- the third transition state in the aqueous cleavage of the Ga-Sb bond of GaCl2(H2O)-SbH2 (a cluster model of GaSb) by HBr, 3 further explicit waters, etchant at 1 mol/L, its parts already together, a path on which the metal first binds the new group; at this point: Ga-Sb breaks: ωB97M-V/SMD//B3LYP-D4 (remark: the vibrations don't confirm a saddle) Ga-Sb Wiberg bond order (bond to the leaving group) 0.27, intrinsic atomic orbital charge on the central Ga 0.77 e, intrinsic atomic orbital charge on the leaving Sb 0.45 e